Calculated properties

At the r2SCAN level, Ta₂NbB₆ (P6/mmm) shows a volume-normalised absorption cross-section of a small spherical particle in water over 400–700 nm of 18 μm²/μm³ and a volume-normalised absorption cross-section of a small spherical particle in water over 700–1350 nm of 2.5 μm²/μm³.
According to r²SCAN+rVV10, BaRh₄Sb₁₂ (Im3̄) has a volume-normalised absorption cross-section of a small spherical particle in water over 400–700 nm of 8.0 μm²/μm³ and a volume-normalised absorption cross-section of a small spherical particle in water over 700–1350 nm of 2.7 μm²/μm³.
According to r2SCAN, AuZn (I4₁/amd) has a volume-normalised absorption cross-section of a small spherical particle in water over 400–700 nm of 13 μm²/μm³ and a volume-normalised absorption cross-section of a small spherical particle in water over 700–1350 nm of 3.0 μm²/μm³.
At the r2SCAN level, SrNi₃Si₂ (P6₃/mmc) shows a volume-normalised absorption cross-section of a small spherical particle in water over 400–700 nm of 27 μm²/μm³ and a volume-normalised absorption cross-section of a small spherical particle in water over 700–1350 nm of 4.5 μm²/μm³.
At the r2SCAN level, Ag₈Sn₃ (C2/m) shows a volume-normalised absorption cross-section of a small spherical particle in water over 400–700 nm of 16 μm²/μm³ and a volume-normalised absorption cross-section of a small spherical particle in water over 700–1350 nm of 3.0 μm²/μm³.
At the r2SCAN level, ScHf2Pt9 (P4/mmm) shows a volume-normalised absorption cross-section of a small spherical particle in water over 400–700 nm of 6.8 μm²/μm³ and a volume-normalised absorption cross-section of a small spherical particle in water over 700–1350 nm of 2.2 μm²/μm³.
According to r²SCAN+rVV10, Mg₃GaBi₂ (C2/m) has a volume-normalised absorption cross-section of a small spherical particle in water over 400–700 nm of 9.2 μm²/μm³ and a volume-normalised absorption cross-section of a small spherical particle in water over 700–1350 nm of 4.1 μm²/μm³.
According to r2SCAN, Y₃Rh₂IrSn₃ (P6̄2m) has a volume-normalised absorption cross-section of a small spherical particle in water over 400–700 nm of 14 μm²/μm³ and a volume-normalised absorption cross-section of a small spherical particle in water over 700–1350 nm of 6.4 μm²/μm³.
According to r2SCAN, Ta₄Ru₅Rh (C2/m) has a volume-normalised absorption cross-section of a small spherical particle in water over 400–700 nm of 6.5 μm²/μm³ and a volume-normalised absorption cross-section of a small spherical particle in water over 700–1350 nm of 3.0 μm²/μm³.
According to r2SCAN, MoNiAs2 (P63/mmc) has a volume-normalised absorption cross-section of a small spherical particle in water over 400–700 nm of 12 μm²/μm³ and a volume-normalised absorption cross-section of a small spherical particle in water over 700–1350 nm of 4.8 μm²/μm³.
At the r2SCAN level, CaRh₂Ge₂ (I4/mmm) shows a volume-normalised absorption cross-section of a small spherical particle in water over 400–700 nm of 18 μm²/μm³ and a volume-normalised absorption cross-section of a small spherical particle in water over 700–1350 nm of 6.5 μm²/μm³.
According to r2SCAN, La₂NiGe₃ (Pmm2) has a volume-normalised absorption cross-section of a small spherical particle in water over 400–700 nm of 15 μm²/μm³ and a volume-normalised absorption cross-section of a small spherical particle in water over 700–1350 nm of 5.0 μm²/μm³.
According to r2SCAN, InSn₄ (Cmmm) has a volume-normalised absorption cross-section of a small spherical particle in water over 400–700 nm of 4.3 μm²/μm³ and a volume-normalised absorption cross-section of a small spherical particle in water over 700–1350 nm of 1.6 μm²/μm³.
At the r2SCAN level, La₂AgAuSi₂ (P6̄m2) shows a volume-normalised absorption cross-section of a small spherical particle in water over 400–700 nm of 17 μm²/μm³ and a volume-normalised absorption cross-section of a small spherical particle in water over 700–1350 nm of 5.4 μm²/μm³.
At the r2SCAN level, LaIrPdGe₂ (P4/nmm) shows a volume-normalised absorption cross-section of a small spherical particle in water over 400–700 nm of 23 μm²/μm³ and a volume-normalised absorption cross-section of a small spherical particle in water over 700–1350 nm of 5.6 μm²/μm³.
At the r2SCAN level, Sc₄Pd₂CuZn (R3̄m) shows a volume-normalised absorption cross-section of a small spherical particle in water over 400–700 nm of 27 μm²/μm³ and a volume-normalised absorption cross-section of a small spherical particle in water over 700–1350 nm of 8.5 μm²/μm³.
According to r2SCAN, SrYIn (P4/nmm) has a volume-normalised absorption cross-section of a small spherical particle in water over 400–700 nm of 19 μm²/μm³ and a volume-normalised absorption cross-section of a small spherical particle in water over 700–1350 nm of 6.7 μm²/μm³.
At the r2SCAN level, Sc₈GeTe₄Se₃ (R3̄m) shows a volume-normalised absorption cross-section of a small spherical particle in water over 400–700 nm of 18 μm²/μm³ and a volume-normalised absorption cross-section of a small spherical particle in water over 700–1350 nm of 13 μm²/μm³.
According to r2SCAN, Rh₂CuSn (P4/mmm) has a volume-normalised absorption cross-section of a small spherical particle in water over 400–700 nm of 15 μm²/μm³ and a volume-normalised absorption cross-section of a small spherical particle in water over 700–1350 nm of 5.0 μm²/μm³.
According to r2SCAN, Sc₅In₃ (P6₃/mcm) has a volume-normalised absorption cross-section of a small spherical particle in water over 400–700 nm of 24 μm²/μm³ and a volume-normalised absorption cross-section of a small spherical particle in water over 700–1350 nm of 5.5 μm²/μm³.
At the r²SCAN+U level, YPu₃O₈ (R3̄m) shows a volume-normalised absorption cross-section of a small spherical particle in water over 400–700 nm of 7.3 μm²/μm³ and a volume-normalised absorption cross-section of a small spherical particle in water over 700–1350 nm of 4.5 μm²/μm³.
According to r2SCAN, Ti₂Pt₃Cu₂ (C2/m) has a volume-normalised absorption cross-section of a small spherical particle in water over 400–700 nm of 9.7 μm²/μm³ and a volume-normalised absorption cross-section of a small spherical particle in water over 700–1350 nm of 4.4 μm²/μm³.
According to r2SCAN, Nb5W4Al (P4/mmm) has a volume-normalised absorption cross-section of a small spherical particle in water over 400–700 nm of 12 μm²/μm³ and a volume-normalised absorption cross-section of a small spherical particle in water over 700–1350 nm of 3.5 μm²/μm³.
At the r²SCAN+rVV10 level, La₃CuN (P4/mbm) shows a volume-normalised absorption cross-section of a small spherical particle in water over 400–700 nm of 27 μm²/μm³ and a volume-normalised absorption cross-section of a small spherical particle in water over 700–1350 nm of 6.8 μm²/μm³.
At the r2SCAN level, Rh2IrZn (P4/mmm) shows a volume-normalised absorption cross-section of a small spherical particle in water over 400–700 nm of 8.8 μm²/μm³ and a volume-normalised absorption cross-section of a small spherical particle in water over 700–1350 nm of 2.6 μm²/μm³.
At the r²SCAN+rVV10 level, Ba₂Cu (I4/mmm) shows a volume-normalised absorption cross-section of a small spherical particle in water over 400–700 nm of 32 μm²/μm³ and a volume-normalised absorption cross-section of a small spherical particle in water over 700–1350 nm of 7.1 μm²/μm³.
According to r2SCAN, Mg8Sn2Bi (C2/m) has a volume-normalised absorption cross-section of a small spherical particle in water over 400–700 nm of 9.6 μm²/μm³ and a volume-normalised absorption cross-section of a small spherical particle in water over 700–1350 nm of 3.4 μm²/μm³.
According to r2SCAN, TaAuZn₂ (P4mm) has a volume-normalised absorption cross-section of a small spherical particle in water over 400–700 nm of 13 μm²/μm³ and a volume-normalised absorption cross-section of a small spherical particle in water over 700–1350 nm of 5.0 μm²/μm³.
At the r2SCAN level, Sc₄AgZnAl₂ (R3̄m) shows a volume-normalised absorption cross-section of a small spherical particle in water over 400–700 nm of 18 μm²/μm³ and a volume-normalised absorption cross-section of a small spherical particle in water over 700–1350 nm of 4.9 μm²/μm³.
At the r2SCAN level, Rh₃BiH (Pm3̄m) shows a volume-normalised absorption cross-section of a small spherical particle in water over 400–700 nm of 8.2 μm²/μm³ and a volume-normalised absorption cross-section of a small spherical particle in water over 700–1350 nm of 1.8 μm²/μm³.
According to r2SCAN, ordered SrAu₂In₀.₅Al₁.₅ (P4̄m2) has a volume-normalised absorption cross-section of a small spherical particle in water over 400–700 nm of 26 μm²/μm³ and a volume-normalised absorption cross-section of a small spherical particle in water over 700–1350 nm of 4.3 μm²/μm³.
According to r2SCAN, Sr₂Ga₂Ge₃ (Cmcm) has a volume-normalised absorption cross-section of a small spherical particle in water over 400–700 nm of 15 μm²/μm³ and a volume-normalised absorption cross-section of a small spherical particle in water over 700–1350 nm of 5.4 μm²/μm³.